Computed values

adsorbate-free Mo(110), Si atom (in C3H9Si; bonded to 3 C, and to 3 Mo of the surface) of the adsorbed product of the step SiMe3(NMe2) → SiMe3* + NMe2*, coverage 0.89 × 10¹⁴ cm⁻² by r²SCAN+rVV10 (remark: the product may have lower forms) -> d_min(Si–C) 1.90 Å, max. Si-C bond distance 1.92 Å, distance from Si to the nearest surface Mo atom 2.63 Å, largest Si(adsorbate)–Mo(surface) bond distance 2.77 Å, height relative to the topmost heavy atom of the surface before adsorption 2.2 Å